First-principles data

TiNb10 (space group C2/m), (001) surface, 12.3 Å film; HISS; work function: 3.62 eV
K2TlVSe4 (space group I-42m), (001) surface, 15.3 Å film; r²SCAN; ionization potential: 5.60 eV
(1 0 0) SrNiGe3 surface (space group I4mm), 4.3 Å thick layer; r²SCAN; computed band gap: 0.00 eV
(1 0 0) TaNb2Ru5 surface (space group Pbam), 13.5 Å thick layer; HISS (remark: doubtful: it includes the strain energy of another functional's geometry); surface energy: 3.37 J/m²
NbSn2S5Se (space group P1); rVV10; density of states within about 0.4 eV of the Fermi level: 0.274 states/eV per atom
Pd3NiGe4 (space group Pm), neutral vacancy on the palladium sublattice (site 3 of 3), supercell of 32 atoms; PBEsol; density of states within about 0.4 eV of the Fermi level: 0.311 states/eV per atom
Al8P7As (space group Amm2), mercury dopant on an aluminum site (site 6 of 6), sublattice concentration 1/16; MN15 (remark: doubtful); net spin moment of the cell: 1 μB
YScZr6Cu4 (space group I4mm); r²SCAN; bulk modulus: 96 GPa
(1 0 0) orthorhombic AgInSe2 surface, 14.6 Å thick layer; rMS-RPBEl; ionization potential: 5.44 eV
Na3POS3 (space group Cmc21), neutral phosphorus self-interstitial, 32-atom supercell, elemental reference states; HSE06; defect formation energy: 1.92 eV
RbLiSnCl6 (space group P312); HSE12; computed band gap: 4.91 eV
AgCu2I4 (space group P-42m); r²SCAN; lattice constant a: 5.985 Å; lattice constant c: 6.365 Å
Co2PtPd (space group P4/mmm), Li substituting for Pd, 12.5% Li; r²SCAN; density of states within about 0.4 eV of the Fermi level: 0.854 states/eV per atom; spin polarisation near the Fermi level: -66.45 %; net spin moment of the cell: 37.37 μB; largest spin moment on one atom: 2.123 μB
Co3NiAl3 (space group R3m), ruthenium dopant on a cobalt site (site 1 of 3), x_Ru = 16.7%; PBEsol; density of states within about 0.4 eV of the Fermi level: 1.026 states/eV per atom; spin polarisation near the Fermi level: -42.87 %; largest spin moment on one atom: 1.296 μB
Ba2CP2Br2 (space group C2/m); r²SCAN; shear modulus (Hill average): 8.41 GPa; Young's modulus (Hill average): 22.88 GPa; Poisson's ratio (Hill average): 0.360; longitudinal speed of sound in a polycrystal: 3.266 km/s; transverse speed of sound in a polycrystal: 1.528 km/s; elastic Debye temperature: 158.9 K
(11-20) RbBiF6 surface (space group R-3), 3.9 Å thick layer; TM; electron affinity: 5.76 eV
Ti4Mo2Si5 (space group C2/c), antimony dopant on a silicon site (next to 4 Mo, 3 Si and 3 Ti), sublattice concentration 1/20; vdW-DF-C09; density of states within about 0.4 eV of the Fermi level: 0.527 states/eV per atom
SrLaCu2As2 (space group P-3m1), neutral interstitial xenon, supercell of 24 atoms; r²SCAN; density of states within about 0.4 eV of the Fermi level: 0.345 states/eV per atom
WN (space group Cmcm); PBEsol; density of states within about 0.4 eV of the Fermi level: 0.327 states/eV per atom
BaLaPd2As2 (space group P-3m1), neutral vacancy on the lanthanum sublattice, 24-atom supercell, elemental reference states; vdW-DF-cx (remark: doubtful: it includes the strain energy of another functional's geometry); defect formation energy: 5.99 eV
CrZn4 (space group I4/m), (110) surface, 12.6 Å film; MACE-MPA-0 (machine-learned potential); surface energy: 0.90 J/m²
CuFeI4 (space group C2); HSE06; computed widest gap near the Fermi level: 1.819 eV; computed gap between filled and empty levels: 1.819 eV; largest spin moment on one atom: 3.775 μB
EuPt4In (space group F-43m), lanthanum dopant on a europium site, sublattice concentration 1/4; r²SCAN; density of states within about 0.4 eV of the Fermi level: 1.118 states/eV per atom; spin polarisation near the Fermi level: 67.96 %; net spin moment of the cell: 20.04 μB; largest spin moment on one atom: 6.725 μB
(1 1 1) Na2PdH6 surface (space group Fm-3m), 4.2 Å thick layer; PBEsol; surface energy: 0.19 J/m²
Ga4AsP2Bi (space group P-42m); evGW@r2SCAN; computed band gap: 0.61 eV
BiSbSe3 (space group Pmn21); r2SCAN+D3(BJ); computed band gap: 0.99 eV
KBi2NbO6 (space group C2/c); r2SCANh; computed widest gap near the Fermi level: 3.406 eV; computed gap between filled and empty levels: 3.406 eV
(0001) AgCu2 surface (space group P3112), 13.0 Å thick layer; r²SCAN (remark: doubtful); work function: 4.64 eV
Cd2HgSeTe2 (space group Cmc21), (010) surface, 11.7 Å film; r²SCAN; electron affinity: 4.26 eV
Mg3Zn5O8 (space group Pm); r²SCAN (remark: doubtful: it includes the strain energy of another functional's geometry); energy of mixing from ZnO and MgO in the R3m structure: -6.703 meV/atom
Ni5Ge, (100)-oriented film, about 11 Å thick, with platinum in place of the outermost nickel; PBEsol+DMFT; largest lasting moment of a d shell in the paramagnet: 0.246 μB; largest instantaneous moment of a d shell: 1.025 μB; mass enhancement of the quasiparticles: 1.625
Mg3Y3PtSi2 (space group P-62m), neutral yttrium antisite on the magnesium site, supercell of 27 atoms; rev-vdW-DF2; density of states within about 0.4 eV of the Fermi level: 0.400 states/eV per atom